Formula & Symmetry & Case & Theory & Remark & Result \\
\hline
rutile GeO2 & - & Nb_Ge defect, net magnetization 0 μB (q = +1), 1 μB (q = 0) & DD-r²SCAN & such values missed their lab check & emission FWHM at 0 K for electron capture in charge state +1 0.59 eV; luminescence band width at 0 K for capture of a hole by the defect with charge 0 0.59 eV \\
Si2N2O & Cmc21 & Ni on Si's site, net spin 3 μB at charge -1 and 2 μB at charge -2 & HSE06 hybrid DFT & such values missed their lab check & emission FWHM at 0 K for electron capture in charge state -1 0.56 eV; luminescence band width at 0 K for capture of a hole by the defect with charge -2 0.56 eV \\
HfZrO4 & Pc & Ag on Hf's site, net spin 1 μB at charge -2 and 0 μB at charge -3 & r2SCAN meta-GGA & the host also self-traps holes; such values missed their lab check & luminescence band width at 0 K for capture of a hole by the defect with charge -3 0.50 eV \\
rutile TiO2 & - & Os_Ti defect, net magnetization 2 μB (q = +2), 3 μB (q = +1) & HSE06 hybrid DFT & depends on the cell's size; such values missed their lab check & emission FWHM at 0 K for electron capture in charge state +2 0.54 eV \\